formula  space group  functional  energy relative to the I4/m structure [meV/atom]
Ba2TlNbO6  Fm-3m  PBEsol  5.71